First-principles data

With r²SCAN+rVV10, we obtain for the band of the bend of OH bonded to Si (mixed with the motion of the slab's own bonds; 2 modes per cell) at the reacting site after the step O-MoCl4* + BEt3 → O-MoEtCl3* + BEt2Cl (earlier: MoCl5 binds at O-H and loses Cl as HCl) on α-cristobalite SiO2(101) with 4.9 single silanols per nm² (1.6 nm² cell) (remark: not checked against measurements; the product may have lower forms; less sure, as it couples to atoms that were held) an IR intensity per cell from the dynamic dipole normal to the surface of 49 km/mol.